According to rev-vdW-DF2, Bi2OS2 in P4/nmm has a density of 7.51 g/cm³ and an energy above competing phases of -7 meV/atom. At the DFT-r2SCAN level, Pr3ErO6 in R-3 shows a depth of the self-trapped hole's level of 1.12 eV and a hole self-trapping energy of 0.46 eV. At the HSE06+D3 level, aluminium sulfide (Al2S3) in R3m shows a volume of 18.7 Å³/atom. At the HSE06, with the vacuum from r2SCAN+rVV10 level, the (010) surface plane of SbO(AsO4) in P2_12_12_1 shows an electron affinity by HSE06 at the most stable face of 6.67 eV. At the r2SCAN+rVV10 level, the (110) surface of K2NaYF6 in P21/c (remark: about 1.7 eV more on a face of like energy) shows a semilocal ionisation energy of 7.82 eV and a semilocal electron affinity of 0.07 eV. According to r2SCAN+rVV10, GeNb7S16 in P-1 has a shear modulus of 27 GPa and a Young's modulus of 67 GPa. At the DFT-r2SCAN level, GaWN3 in Cmme shows a net moment of 0.00 μB/atom. At the DFT-r2SCAN level, TlCuF3 in I4/mcm shows an energy of formation of -1.91 eV/atom. At the r2SCAN+rVV10 level, the (10-14) surface plane of CuTaO3 in R-3c shows a surface energy of 1.23 J/m2. According to DFT-r2SCAN, the (21-30) surface plane of C40 niobium disilicide in P6_222 has a surface energy of 2.25 J/m2. At the RPA, on RPBE's structures level, the (10-10) surface plane of NiIrSn2 in P-3m1 (sites: 1) shows an adsorption energy of H in the RPA of -0.73 eV. According to r2SCAN0, RbBa3TaO6 in R-3c has an energy of formation of -2.90 eV/atom.